Crystal; System; Functional; Mean Li-O bond length [Å]; Mean Rb-O bond length [Å]; Mean bridged Li-Li distance [Å]; Mean bridged Li-Rb distance [Å]; Mean bridged Rb-Rb distance [Å]; Shortest intermolecular H-H contact [Å]
solid Li4Rb4(OtBu)8; molecules packed in space group P21, Z(primitive) = 2; rev-vdW-DF2; 1.894; 2.910; 2.434; 3.218; 4.125; 2.17